ωB97M-V//r2SCAN+rVV10 predicts that the reaction NH2* + aniline → NHPh* + NH3 on NH<sub>2</sub>/NH-terminated amorphous Si<sub>3</sub>N<sub>4</sub> (4.3 NH<sub>2</sub>/nm², 4.3 NH/nm²) (supercell area of 1.16 nm²) (remark: r2SCAN+rVV10 missed its lab check on barriers; its edge-sharing tetrahedra may be unusually reactive; one patch of a glass that a learned potential made; the slab has a lower form) has a transition-state energy referenced to the reactants at infinite separation of 1.05 eV.

optB88-vdW//r2SCAN+rVV10 gives the reaction Hf(NMe2)4 → C8H23HfN4* + H* (by C-H scission; Hf(NMe2)4 = tetrakis(dimethylamido)hafnium) at a full inhibitor layer of butanoic acid (bound by nPrCOOH → C4H7O2* + ½ H2; 6.3 per nm²) on Ru(0001) (clean surface) (supercell area of 1.57 nm²) (remark: not checked against measurements; from a constrained structure, not a true saddle; the inhibitors move aside, over an unknown barrier) a transition-state energy referenced to the reactants at infinite separation of 6.91 eV, an activation barrier from the adsorbed state of 7.67 eV and a ΔE‡ shift of the TS level by the inhibitor (inhibited − uninhibited, best site on each) of 9.64 eV.

ωB97M-V//r2SCAN+rVV10 predicts that the reaction WCl5 → WCl4* + Cl* on amorphous HfO<sub>2</sub> surface bearing 6.7 OH groups per nm² (supercell area of 1.19 nm²) (remark: r2SCAN+rVV10 missed its lab check on barriers; a higher saddle may lie on the way; one patch of a glass that a learned potential made; other bonds change too) has a transition-state energy referenced to the reactants at infinite separation of -2.81 eV.

rev-vdW-DF2//r2SCAN+rVV10 predicts that the reaction RuO4 → RuO4* (between the inhibitors) at a full inhibitor layer of butanoic acid (bound by nPrCOOH → C4H7O2* + ½ H2; 6.1 per nm²), less one molecule per cell, on Cu(111) (clean surface) (supercell area of 1.48 nm²) (remark: not checked against measurements; the inhibitors move aside, over an unknown barrier; the top may be a constrained point on the way into the layer) has a transition-state energy referenced to the reactants at infinite separation of -0.35 eV.

optB88-vdW//r2SCAN+rVV10 predicts that the reaction O-H* + MoCl5 → O-MoCl4* + HCl at a full inhibitor layer of iodoethane (bound by EtI + H* → C2H5* + HI; 4.5 per nm²), less one molecule per cell, on amorphous Al<sub>2</sub>O<sub>3</sub> surface bearing 7.2 OH groups per nm² (supercell area of 1.11 nm²) (remark: not checked against measurements; one patch of a glass that a learned potential made; the slab has a lower form) has a transition-state energy referenced to the reactants at infinite separation of -0.10 eV, an activation barrier from the adsorbed state of 0.77 eV, a ΔE‡ shift of the TS level by the inhibitor (inhibited − uninhibited, best site on each) of 1.13 eV, a ΔE, separated reactants → adsorbed products of -1.08 eV and an overall energy change of reaction from isolated reactants to isolated products of -0.81 eV.

RPBE//r2SCAN+rVV10 gives the reaction O-SiMe2(NMe2)* + O3 → O-SiMe2(NMeCH2-OOOH)* (oxidant's insertion; following O-H* + SiMe2(NMe2)2 → O-SiMe2(NMe2)* + HNMe2; the grafted Si is bonded to one O of the surface) on α-cristobalite SiO<sub>2</sub>(101) with 4.9 Q3 silanols (single Si-OH) per nm² (surface supercell of 1.63 nm²) (remark: not checked against measurements; a lower path may exist; one determinant describes ozone poorly) an apparent barrier referenced to separated reactants of -0.06 eV and an activation energy for the back reaction of 1.40 eV.

optB88-vdW//r2SCAN+rVV10 predicts that the reaction AcOH → C2H3O* + O* + H* (in which further bonds part too; AcOH = acetic acid) on Mo(110) (clean surface) (supercell area of 1.12 nm²) (remark: r2SCAN+rVV10 missed its lab check on barriers) has a transition-state energy referenced to the reactants at infinite separation of -1.19 eV.

rev-vdW-DF2//r2SCAN+rVV10 gives the reaction Mo(PhEt)2 → C16H19Mo* + H* (by C-H scission, on the surface's metal atoms; Mo(PhEt)2 = bis(ethylbenzene)molybdenum) at a full inhibitor layer of pyridine (bound by pyridine → C5H4N* + ½ H2; 4.5 per nm²), less one molecule per cell, on clean TiN(100) (supercell area of 1.78 nm²) (remark: not checked against measurements; a structure isn't fully relaxed; an unconfirmed saddle) a transition-state energy referenced to the reactants at infinite separation of 1.57 eV and a ΔE‡ shift of the TS level by the inhibitor (inhibited − uninhibited, best site on each) of 1.38 eV.

r2SCAN on r2SCAN+rVV10 geometries gives the reaction Si-C + H2 → Si-H + H-C of one molecule with one Si-C bond in amorphous silicon oxycarbide with 9% C and no H (modelled as Si42C10O64) (at one 1.89 Å bond picked as typical, with the attacked Si bonded to 2 O and 2 C, and the leaving C to 4 Si at angles of 84°, 103° and 112° to the bond) (remark: barely checked against measurements; the glass is a bond-switching model; other bonds change too; probably about 0.2 eV too low, to judge by coupled cluster on molecules) a transition-state energy relative to the gas-phase molecule and pristine glass of 3.16 eV and a barrier to reaction from the molecule's energetically most favourable state beside the bond of 2.83 eV.

HSE06-D3(BJ)//r2SCAN+rVV10 gives the reaction [C2H3O2]* + Ru(tmm)(CO)3 → [C2H3O2]Ru(tmm)(CO)2* + CO (Ru(tmm)(CO)3 = tricarbonyl(trimethylenemethane)ruthenium) at a full inhibitor layer of acetic acid (bound by AcOH + OH* → C2H3O2* + H2O; 3.9 per nm²), less one molecule per cell, on amorphous Ta<sub>2</sub>O<sub>5</sub> surface bearing 4.7 OH groups per nm² (supercell area of 1.27 nm²) (remark: not checked against measurements; from a constrained structure, not a true saddle; one patch of a glass that a learned potential made; the slab has a lower form) a transition-state energy referenced to the reactants at infinite separation of 0.62 eV and an activation barrier from the adsorbed state of 1.87 eV.

PBE0-D3(BJ) on r2SCAN+rVV10 geometries gives the reaction Si-O + H2O → Si-OH + H-O of one molecule with one Si-O bond in Si<sub>2</sub>N<sub>2</sub>O (amorphous) (one site picked for a low-lying TS, d(Si–O) = 1.63 Å, ∠Si–O–Si = 122°, attacked Si bound to 3 O + 1 N, leaving O to 2 Si) (remark: barely checked against measurements; a learned potential made the glass; probably about 0.2 eV too low, to judge by coupled cluster on molecules; the attacked bond doesn't fully break) a transition-state energy relative to the gas-phase molecule and pristine glass of 0.11 eV and a barrier to reaction from the molecule's energetically most favourable state beside the bond of 0.69 eV.

rev-vdW-DF2 on r2SCAN+rVV10 geometries gives the reaction Si-N + NH3 → Si-NH2 + H-N of one molecule with one Si-N bond in Hf<sub>2</sub>Si<sub>2</sub>O<sub>5</sub>N<sub>2</sub> (amorphous) (attack on Si bonded to 2 O and 2 N, at one 1.78 Å bond chosen for a low-energy TS, the leaving N linked to 1 Si and 3 Hf with angles of 98°, 112° and 136° to that bond) (remark: barely checked against measurements; a learned potential made the glass; probably about 0.2 eV too low, to judge by coupled cluster on molecules; the search is unsure in glasses with a metal; the highest of 2 saddles; a higher saddle may lie on the way) a transition-state energy relative to the gas-phase molecule and pristine glass of -0.01 eV.

optB88-vdW//r2SCAN+rVV10 predicts that the reaction HfCl4 → HfCl3* + Cl* at a full inhibitor layer of butylamine (bound by BuNH2 → C4H10N* + ½ H2; 6.1 per nm²) on W(110) (clean surface) (supercell area of 1.48 nm²) (remark: not checked against measurements; a higher saddle may lie on the way; from a constrained structure, not a true saddle; the top may be a constrained point on the way into the layer) has a transition-state energy referenced to the reactants at infinite separation of 2.96 eV and a ΔE‡ shift of the TS level by the inhibitor (inhibited − uninhibited, best site on each) of 5.40 eV.

r2SCAN+rVV10 predicts that the reaction O-H* + HfCl4 → O-HfCl3* + HCl at a full inhibitor layer of butanethiol (bound by BuSH + OH* → C4H9S* + H2O; 3.0 per nm²), less one molecule per cell, on hydroxylated m-ZrO<sub>2</sub>(-111) with 4.5 bridging OH/nm² (supercell area of 1.33 nm²) (remark: not checked against measurements; from a constrained structure, not a true saddle; the products lie above the transition state) has a transition-state energy referenced to the reactants at infinite separation of -1.98 eV and a ΔE‡ shift of the TS level by the inhibitor (inhibited − uninhibited, best site on each) of 0.39 eV.

HSE06-D3(BJ)//r2SCAN+rVV10 gives the reaction MoCl5 → MoCl4* + Cl* (with one of the surface's O pulled off it and onto the Mo) on amorphous TiO2 with 4.1 OH per nm² (1.46 nm² cell) (remark: r2SCAN+rVV10 missed its lab check on barriers; a higher saddle may lie on the way; one patch of a glass that a learned potential made; other bonds change too) a transition-state energy referenced to the reactants at infinite separation of -1.57 eV.